NH2(ads) on Ti5Si3(0001), mixed Si–Ti termination, cell cross-section 1.44 nm^2 by r²SCAN+rVV10//rev-vdW-DF2 (remark: not checked against measurements; the surface itself rearranges; at best metastable in rev-vdW-DF2; run without spin, with rev-vdW-DF2's change with spin added; the program warned about an electronic state) -> average formation energy per adsorbate at a coverage of 13.9 nm⁻², relative to gas-phase NH3 and H2 -0.33 eV
atomic O adlayer on Al/Ru-terminated RuAl(110), cell cross-section 1.01 nm^2 by rev-vdW-DF2 (remark: not checked against measurements) -> E_f per adsorbate at 1.0 nm⁻² (average, referenced to O2(g)) -3.20 eV, E_f per adsorbate at 3.9 nm⁻² (average, referenced to O2(g)) -3.17 eV, E_f per adsorbate at 5.9 nm⁻² (average, referenced to O2(g)) -3.19 eV, E_f per adsorbate at 7.9 nm⁻² (average, referenced to O2(g)) -3.19 eV
atomic N adlayer on Al-terminated Ni2Al3(10-11), cell cross-section 1.21 nm^2 by r²SCAN+rVV10//rev-vdW-DF2 (remark: not checked against measurements; lies above a mixture of thinner and denser layers in rev-vdW-DF2) -> E_f per adsorbate at 6.6 nm⁻² (average, referenced to N2(g)) -1.81 eV, E_f per adsorbate at 8.3 nm⁻² (average, referenced to N2(g)) -1.65 eV